{"compound": "Ga₈Ge", "space_group": "#12", "system": "Zn incorporated on the Ga sublattice (next to 8 Ga and 1 Ge), 1 out of 24", "method": "MACE-MPA-0 (machine-learned potential)", "remark": "doubtful", "ΔE_sub [eV]": 0.10}
{"compound": "In2BiO5", "space_group": "C2/c", "system": "N substituting for O (next to 2 Bi and 2 In), 1 in 20", "method": "GGA-PBEsol", "ΔE_sub [eV]": 3.32}
{"compound": "Sc₅Ge₃", "space_group": "#193", "system": "Hf incorporated on the Sc sublattice (8-fold site), 1 out of 20", "method": "MACE-MPA-0 (machine-learned potential)", "ΔE_sub [eV]": 0.32}
{"compound": "GaCu₂Zr", "space_group": "#225", "system": "Hg incorporated on the Ga sublattice, 1 out of 8", "method": "HSE", "remark": "doubtful", "ΔE_sub [eV]": 0.44}
{"compound": "ZrTi2TaN4", "space_group": "P2/m", "system": "Pb substituting for Zr, 1 in 4", "method": "PET-OMAD-S (machine-learned potential)", "ΔE_sub [eV]": 7.54}
{"compound": "WPdP₂", "space_group": "#194", "system": "Se incorporated on the P sublattice, 1 out of 16", "method": "GGA-PBEsol", "ΔE_sub [eV]": 0.64}
{"compound": "Hf₅Ge₃", "space_group": "#193", "system": "Be incorporated on the Ge sublattice, 1 out of 12", "method": "GGA-PBEsol", "remark": "doubtful", "ΔE_sub [eV]": 1.73}
{"compound": "RbCu2VS4", "space_group": "Ama2", "system": "Tl substituting for Rb, 1 in 4", "method": "r2SCAN+SOC", "ΔE_sub [eV]": 2.27}
{"compound": "Zn3Al", "space_group": "P4/mmm", "system": "Ag substituting for Zn (next to 4 Al and 8 Zn), 1 in 24", "method": "HSE", "remark": "doubtful", "ΔE_sub [eV]": -0.14}
{"compound": "Sc3Pt7Si4", "space_group": "P-1", "system": "Zr substituting for Sc (16-fold site), 1 in 6", "method": "r2SCAN+rVV10+SOC", "remark": "doubtful: it includes the strain energy of another functional's geometry", "ΔE_sub [eV]": 0.43}
{"compound": "VTi₄C₂N₃", "space_group": "#160", "system": "Pb incorporated on the Ti sublattice (site 1 of 4), 1 out of 16", "method": "GGA-PBEsol", "ΔE_sub [eV]": 9.50}
{"compound": "CrBaS₂", "space_group": "#129", "system": "La incorporated on the Ba sublattice, 1 out of 8", "method": "DFT-LDA", "remark": "doubtful: it includes the strain energy of another functional's geometry", "ΔE_sub [eV]": 0.37}
{"compound": "Ag₂Pd₇Ba₃", "space_group": "#12", "system": "Zn incorporated on the Ag sublattice, 1 out of 6", "method": "GGA-PBEsol", "ΔE_sub [eV]": -0.65}
{"compound": "NiCaN", "space_group": "#131", "system": "P incorporated on the N sublattice, 1 out of 8", "method": "GGA-PBEsol", "ΔE_sub [eV]": 1.70}
{"compound": "Al₃N₂P", "space_group": "#8", "system": "Ge incorporated on the Al sublattice (site 5 of 6), 1 out of 36", "method": "GGA-PBEsol", "remark": "doubtful: the cell isn't fully relaxed", "ΔE_sub [eV]": 2.42}
{"compound": "Co7Al", "space_group": "Fm-3m", "system": "Rh substituting for Co (next to 12 Co), 1 in 28", "method": "HSE", "remark": "doubtful: it includes the strain energy of another functional's geometry", "ΔE_sub [eV]": -0.30}
{"compound": "Ni3Ti-type Pt₃Ti", "system": "Si incorporated on the Pt sublattice (site 2 of 2), 1 out of 24", "method": "GGA-PBEsol", "ΔE_sub [eV]": 0.51}
{"compound": "TaCo2Al", "space_group": "Fm-3m", "system": "Na substituting for Ta, 1 in 8", "method": "GGA-PBEsol", "ΔE_sub [eV]": 2.36}
{"compound": "2H-NbS₂", "space_group": "#194", "system": "Se incorporated on the S sublattice, 1 out of 16", "method": "optB88-vdW", "remark": "doubtful: it includes the strain energy of another functional's geometry", "ΔE_sub [eV]": 0.56}
{"compound": "PdNb2Te6", "system": "Mo substituting for Nb in a sheet, 1 in 6", "method": "r²SCAN", "ΔE_sub [eV]": 1.22}
{"compound": "HgMgSi₂P₄", "space_group": "#82", "system": "In incorporated on the Mg sublattice, 1 out of 8", "method": "PET-OMat-S (machine-learned potential)", "ΔE_sub [eV]": 1.09}
{"compound": "ZrTiTe4", "space_group": "P2/m", "system": "Sb substituting for Zr, 1 in 4", "method": "r2SCAN+rVV10", "ΔE_sub [eV]": 3.19}
{"compound": "Y₂CBr₂", "space_group": "#166", "system": "As incorporated on the C sublattice, 1 out of 7", "method": "r²SCAN", "remark": "doubtful: it includes the strain energy of another functional's geometry", "ΔE_sub [eV]": -1.75}
{"compound": "Mg2La3In", "space_group": "C2/m", "system": "Tl substituting for In, 1 in 4", "method": "HSE", "ΔE_sub [eV]": 0.19}
{"compound": "CuAgSb", "space_group": "#129", "system": "Pb incorporated on the Sb sublattice, 1 out of 8", "method": "r²SCAN", "ΔE_sub [eV]": 0.24}
{"compound": "Sn₃AuBa", "space_group": "#107", "system": "In incorporated on the Au sublattice, 1 out of 5", "method": "HSE", "remark": "doubtful", "ΔE_sub [eV]": 1.11}
{"compound": "Al₃GaAs₃Sb", "space_group": "#38", "system": "Sn incorporated on the Al sublattice (next to 2 As and 2 Sb), 1 out of 12", "method": "DFT-LDA", "remark": "doubtful: it includes the strain energy of another functional's geometry", "ΔE_sub [eV]": 1.33}
{"compound": "1T-HfTe2", "space_group": "P-3m1", "system": "Rh substituting for Hf, 1 in 9", "method": "rVV10", "ΔE_sub [eV]": 1.74}
{"compound": "InPd₃", "space_group": "#59", "system": "Mg incorporated on the In sublattice, 1 out of 8", "method": "HSE", "ΔE_sub [eV]": 0.08}
{"compound": "scheelite-type CaMoO4", "space_group": "I41/a", "system": "Ti substituting for Ca, 1 in 4", "method": "HSE", "remark": "doubtful: it includes the strain energy of another functional's geometry", "ΔE_sub [eV]": 2.86}
{"compound": "MnCr₃Hf₂", "space_group": "#166", "system": "Zr incorporated on the Hf sublattice, 1 out of 8", "method": "r²SCAN", "ΔE_sub [eV]": 0.24}
{"compound": "Sn3Si5C6Ge2", "space_group": "P1", "system": "B substituting for C (site 4 of 6), 1 in 12", "method": "SevenNet-0 (machine-learned potential)", "ΔE_sub [eV]": 0.08}